Simulation summary

Task: estimate the HSE06 result for yttrium at the molybdenum position in 2H-MoTe2.
Answer: distance from the Y atom to its nearest neighbour, Te (charge 0) 2.91 Å, displacement of the Y atom from the lattice site (charge 0) 0.01 Å, distance from the Y atom to its nearest neighbour, Te (charge -1) 2.91 Å, displacement of the Y atom from the lattice site (charge -1) 0.05 Å, distance from the Y atom to its nearest neighbour, Te (charge -2) 2.90 Å and displacement of the Y atom from the lattice site (charge -2) 0.05 Å